compound, symmetry, theory, result
MgNb₄VO₁₂, "P1, #1", r²SCAN+U, elastic tensor component C11 192 GPa; elastic tensor component C12 86.4 GPa; elastic tensor component C13 54.1 GPa; elastic tensor component C22 221 GPa; elastic tensor component C23 64.3 GPa; elastic tensor component C33 188 GPa
Ti₃Rh₂IrGa₃, "P6̄2m, #189", DFT (r2SCAN), elastic tensor component C11 321 GPa; elastic tensor component C12 175 GPa; elastic tensor component C13 111 GPa; elastic tensor component C33 257 GPa; elastic tensor component C44 75.3 GPa
ordered Hf₀.₅Ti₀.₅CoCuAl, "P4̄m2, #115", DFT (r2SCAN), elastic tensor component C11 277 GPa; elastic tensor component C12 58.3 GPa; elastic tensor component C13 116 GPa; elastic tensor component C33 227 GPa; elastic tensor component C44 109 GPa; elastic tensor component C66 57.6 GPa
Ce₄Rh₄Si₃, "C2/c, #15", DFT (r2SCAN), elastic tensor component C11 146 GPa; elastic tensor component C12 65.6 GPa; elastic tensor component C13 67.0 GPa; elastic tensor component C22 112 GPa; elastic tensor component C23 66.6 GPa; elastic tensor component C33 140 GPa